Calculated properties

MnAl4 (space group Im-3m) by DFT (LDA) (remark: doubtful) -> density of states within about 0.4 eV of the Fermi level 0.531 states/eV per atom